Simulation summary

According to r2SCAN+DMFT at 600 K with a fixed double counting, paramagnetic, from the conductivity under 0.5 eV, CuAu-type NiPt (double counting: fixed, kelvin: 600, wavelength: 300) has a ħω_p (DMFT, σ(ω) integrated from 0 to 0.5 eV) of 7.10 eV.
At the Boltzmann equation in r2SCAN level, BaHfN$_2$ (P4/nmm) shows a coherence fraction κ$_C$/(κ$_P$ + κ$_C$) at room temperature from r2SCAN BTE calculations of 2.93 %, a highest-to-lowest directional ratio of lattice thermal conductivity κ$_l$ at room temperature obtained by solving the BTE with r2SCAN force constants of 1.80, a smallest principal value of the lattice thermal conductivity tensor at room temperature from the Boltzmann transport equation with r²SCAN of 4.20 W/m-K, a mean fractional phonon linewidth at room temperature from r²SCAN Boltzmann transport calculations of 1.72 %, an average κ$_L$ at room temperature (BTE, r2SCAN) of 6.45 W/m-K and a r²SCAN κ$_l$,avg at room temperature and grain size d = 20 nm of 3.47 W/m-K.
At the r2SCAN+rVV10 level, the (102) In$_4$Sb$_3$Se surface (I$\bar{4}$2m) shows a surface formation energy of 0.4 J m⁻².
According to r2SCAN, the (001) Dy$_3$Sc$_2$S$_7$ surface (C2/m) has a surface formation energy of 0.7 J m⁻².
According to r2SCAN, D019 yttrium trialuminide has a current spin polarization (I$_{maj}$ − I$_{min}$)/(I$_{maj}$ + I$_{min}$) of 0.00 %, a minimum plasma frequency over all directions of 3.54 eV, a largest principal value of the plasma frequency tensor of 5.78 eV, a ρλ of 18.0 10⁻¹⁶ Ω m², a resistivity times electron mean free path along the axis where the product is smallest of 10.9 10⁻¹⁶ Ω m² and a ρ$_{0λ}$ along the worst transport axis of 26.6 10⁻¹⁶ Ω m².
According to Boltzmann equation in r2SCAN+U, Fe$_8$O$_9$ (P$\bar{1}$) (remark: without scattering by spins) has a κ$_{lat}$ anisotropy (most conductive over least conductive direction) at room temperature calculated with r2SCAN+U of 1.17, a smallest principal value of the r2SCAN+U lattice thermal conductivity tensor at room temperature of 3.77 W/m-K and a directionally averaged κ$_L$ at room temperature (BTE, r2SCAN+U) of 4.10 W/m-K.
According to Boltzmann equation in r2SCAN+rVV10, with Hg's mass set to 65.4, stannite-type Cu$_2$HgGeTe$_4$ (temperature: 300, mass of: Hg, mass: 65.4) has an average phonon linewidth-to-frequency ratio at room temperature from the r2SCAN Boltzmann transport equation with the mass of one element modified of 1.82 %, a share of κ$_{lat}$ due to interband phonon tunnelling at room temperature (r2SCAN, Boltzmann equation, mass substitution on one element) of 1.97 %, a four-phonon contribution to the total scattering rate of heat-carrying phonons at room temperature with one element's mass modified (BTE, r2SCAN) of 23.3 % and a Λ$_{50}$ at room temperature (phonon BTE, r2SCAN, mass of one element changed) of 71.0 nm.
According to r2SCAN, AlTa$_2$O$_6$ (Cmmm) (temperature: 300) has a lattice thermal conductivity κ$_L$ in the c direction at room temperature from the phonon BTE with the r2SCAN functional of 11.74 W/m-K.